r2SCAN+rVV10 run on GaN (wurtzite, P6_3mc), (0001) film strained biaxially by +3%, no domain walls finished: clamped-ion e33 = -0.76 C m⁻², relaxed-ion minus clamped-ion piezoelectric constant e33 = 1.90 C m⁻², clamped-ion component C33 of the elastic tensor = 419 GPa
r2SCAN+rVV10 run on ZrO₂ (Pca2₁), single-domain (111) epitaxial film at 0% in-plane biaxial strain, 1 ∥ long axis, 3 ∥ polarization defined relative to the fluorite phase finished: clamped-ion e33 = 0.66 C m⁻², relaxed-ion minus clamped-ion piezoelectric constant e33 = -2.33 C m⁻², clamped-ion component C33 of the elastic tensor = 423 GPa
r2SCAN+rVV10 run on polar o-Hf₀.₅Zr₀.₅O₂ with 18.8% of the cations replaced by Sm and 4.69% of the O sites left vacant as compensation, at zero stress, single quasirandom Hf₁₃Zr₁₃Sm₆O₆₁ supercell without domain walls, tensor axes: 1 long axis, 3 along P (P = 0 in fluorite) (remark: the polar phase is strongly distorted; a more distorted form of the stress-free polar phase is lower) finished: clamped-ion e33 = 0.40 C m⁻², relaxed-ion minus clamped-ion piezoelectric constant e33 = -1.02 C m⁻², clamped-ion component C33 of the elastic tensor = 410 GPa
r2SCAN+rVV10 run on polar o-ZrO₂ with 3.12% of the cations replaced by Ca and 1.56% of the O sites left vacant as compensation, (111) film, -2% biaxial strain, Zr₃₁CaO₆₃ SQS cell, single domain, axis 1 = long axis, axis 3 ∥ P (fluorite reference) finished: clamped-ion e33 = 0.61 C m⁻², relaxed-ion minus clamped-ion piezoelectric constant e33 = -2.74 C m⁻², clamped-ion component C33 of the elastic tensor = 434 GPa